{"compound": "rhombohedral CsNaO", "space_group": "R-3m, No. 166", "method": "vdW-DF3-opt2", "magnetization M [μ_B/atom]": 0.00}